Simulation summary

Formula	Symmetry	System	Theory	Remark	Result	expt.
BaBe2ZnB2O6F2	P-3	-	PBEsol	-	electron effective mass 0.59 m_e	-
TaCu2	Immm	-	LDA	doubtful	density of states within about 0.2 eV of the Fermi level 0.379 states/eV per atom	-
monoclinic Ge3 La3 Ru2	C2/m	-	r2SCAN	-	formation energy -0.68 eV/atom	-
wurtzite GaP	P63mc	-	SCAN	-	electron effective mass 0.19 m_e	GaP (F-43m): electron mass 0.254 m_e (n-type, cyclotron mass, B along [100], pulsed-field cyclotron resonance)
MnBeSe2	P-4m2	spins parallel	PBEsol	-	largest spin moment on one atom 4.244 μB	-
MgHg2ZnTe4	P-4m2	+0.5% uniaxial strain along [001]	PBEsol	-	electron effective mass 0.04 m_e	-
trigonal Hf1 Nb1 Se3 Te1	P3m1	-	HSE06	-	density of states within about 0.2 eV of the Fermi level 0.412 states/eV per atom	-
rhombohedral Co1 Ni1 Ru5	R3m	-	PBEsol+DMFT	-	largest lasting moment of a d shell in the paramagnet 0.813 μB; largest instantaneous moment of a d shell 1.657 μB; mass enhancement of the quasiparticles 1.623	-
rhombohedral Cd1 O3 Zr1	R-3c	-	r2SCAN	-	hole mass (harmonic mean over directions) 2.241 m_e	-
hexagonal Bi1 Sb1 Sc2	P-6m2	-	r2SCAN	-	formation energy -1.00 eV/atom	-
rhombohedral O6 Sc1 Y3	R-3	+3% strain applied along the [0001] axis	PBEsol	-	volume 14.0 Å³/atom	-
orthorhombic ordered Mg0.4Cd0.4Zn0.2Se	Imm2	-	PBEsol	-	volume 26.2 Å³/atom	-